ZnV2O6 (space group P-1); r2SCAN; modulus of rigidity (G) 51 GPa; E 129 GPa